We ran r2SCAN on Ni<sub>2</sub>Ti<sub>4</sub>C (Fd-3m, No. 227) and found that its shear modulus is 90.4 GPa, its Young's modulus is 233 GPa, its Poisson ratio is 0.29, its density is 5.83 g/cm³, its hydrostatic bulk modulus is 184 GPa and its universal anisotropy index is 0.01.

We ran r2SCAN+rVV10 shifted to the HSE06 gap on K3ScNp2Te6 (C2/m) and found that its refractive index at long wavelengths is 2.59, its electronic permittivity is 6.69, its refractive index at 589 nm is 3.23, its birefringence at long wavelengths is 0.363, its birefringence at 589 nm is 1.085 and its onset of direct absorption at 1 per μm is 1.84 eV.

We ran r2SCAN+rVV10 on Cu<sub>2</sub>BiSe<sub>3</sub> (C2/m, No. 12) and found that its mean Bader charge (Bi) is 1.08 e, its mean Bader charge (Cu) is 0.41 e and its mean Bader charge (Se) is -0.63 e.

We ran r2SCAN on GaRu<sub>6</sub>Hf<sub>5</sub> (Immm, No. 71) and found that its unscreened plasma energy of free electrons is 3.73 eV, its least unscreened plasma energy over polarisations is 3.53 eV, its lowest plasmon is 15.39 eV, its sunlight absorbed by an opaque piece is 49 %, its daylight through a 10 nm film is 22 % and its width of hyperbolic range is 0.00 eV.

We ran r2SCAN+U on MnLi<sub>2</sub>Br<sub>4</sub> (Cmmm, No. 65) and found that its mean spins with what they induce (Mn) is 5 μB.

We ran r2SCAN+U on UEuLiF<sub>8</sub> (I-4, No. 82) and found that its plasma frequency is 0.11 eV, its rms Fermi velocity is 0.07 ×10⁵ m/s, its resistivity times mean free path is 320 ×10⁻¹⁶ Ω m², its lowest plasma frequency is 0.10 eV, its highest plasma frequency is 0.11 eV and its resistivity times mean free path along best axis is 320 ×10⁻¹⁶ Ω m².

When InIrMg<sub>2</sub>Ba (P4/mmm, No. 123) is calculated with r2SCAN, the states at the Fermi level is 0.46 per eV per atom.

We ran r2SCAN on Ti3MnCo2 (P4/mmm) and found that its mean Bader basin volume (Ti) is 9.8 Å³, its mean Bader basin volume (Mn) is 16.1 Å³ and its mean Bader basin volume (Co) is 16.6 Å³.